Calculations on a substitutional germanium impurity at the antimony site (GeSb) in Ca3LiSbO6 (No. 167) (1 in every 4 substituted) with TPSS yield a theoretical max. energy gap near E_F of 3.887 eV and a theoretical energy separation between the highest filled and lowest empty states of 0.000 eV. Calculations on the (100) face of AlRuZr (No. 63) (d_slab = 4.1 Å) with DFT-HSE06 yield a near-Fermi-level density of states (DOS, window half-width ≈ 0.2 eV) of 0.517 states/eV per atom. Calculations on Si13C (No. 44) with AM05 yield an incompressibility of 95 GPa. With vdW-DF3-opt1, we obtain for ordered ZnSe0.5Te0.25S0.25 (No. 6) a theoretical bandgap energy of 0.5 eV. With DFT-r2SCAN, we obtain for a neutral sulfur vacancy defect (VS) in Co2FeS4 (No. 141) (28-atom host supercell) a near-Fermi-level density of states (DOS, window half-width ≈ 0.4 eV) of 0.495 states/eV per atom, a spin polarization ratio near the Fermi energy of -38.63 %, a total spin magnetic moment of the cell of 14.98 μB and a maximum local spin moment of 3.240 μB. With DFT-HSE06, we obtain for a (001) film of GeO2 (about 10 Å thick) an ionization potential (IP) of 9.7 eV. With SevenNet-l3i5 (machine-learned potential), we obtain for K2Na2Ag2SbBi (Pm) an arithmetic mean of the Voigt and Reuss shear moduli of 5.56 GPa, a Hill-averaged Young's modulus of 15.06 GPa, a highest Γ-point phonon frequency of the simulation cell of 183.4 cm-1, a ΔH_mix relative to Na4Ag2SbBi (Amm2) and K4Ag2SbBi (Amm2) of 25.17 meV per atom, a ν (Hill average) of 0.356 and a longitudinal wave velocity of the polycrystalline aggregate of 2.386 km s⁻¹. Calculations on the (010) face of Cd2Rb2OSe2 (No. 12) (d_slab = 4.3 Å) with r2SCAN+D4 yield an electron affinity (EA) of 1.3 eV. With TM, we obtain for a substitutional lead impurity at the silicon site (PbSi) (site 3 of 3) in GaIr3Y2Si4 (No. 21) (1 in every 12 substituted) (remark: doubtful: it includes the strain energy of another functional's geometry) an energy of substitution of 1.9 eV. Calculations on a neutral niobium vacancy defect (VNb) (next to 12 Co and 4 Nb) in AlCo8Nb3 (No. 156) (36-site supercell, all Δμ = 0 relative to the elemental phases) with DFT-PBEsol yield a formation energy of 2.8 eV. With WC, we obtain for the (001) face of PtHfGe (No. 62) (d_slab = 7.6 Å) (remark: doubtful: it includes the strain energy of another functional's geometry) a specific surface energy of 2.3 J/m^2. Calculations on PtHfSi (No. 11) with PET-OMat-S (machine-learned potential) yield a lowest q = 0 optical phonon frequency ν_opt (minus sign if imaginary) of 59.82 cm-1. Calculations on a substitutional palladium impurity at the rhodium site (PdRh) (site 1 of 2) in Al2Rh (No. 189) (dopant: Pd, 16.7%) with r2SCAN+SOC yield a near-Fermi-level density of states (DOS, window half-width ≈ 0.4 eV) of 0.266 states/eV per atom. With DFT-HSE06, we obtain for a substitutional cobalt impurity at the platinum site (CoPt) in PtNbSi (No. 62) (1 in every 8 substituted) (remark: doubtful: it includes the strain energy of another functional's geometry) an energy of substitution of 1.0 eV. Calculations on a substitutional phosphorus impurity at the tellurium site (PTe) (next to 4 Zn) in Zn2HgS2Te (No. 156) (1 in every 8 substituted) with DFT-PBEsol (remark: doubtful) yield a total spin magnetic moment of the cell of 0.331 μB and a maximum local spin moment of 0.048 μB. With r2SCAN+D3(BJ), we obtain for a freestanding sheet of GeTiTe3 (No. 148) (1 monolayer) (remark: doubtful) an energy of cleavage of 0.3 J/m^2.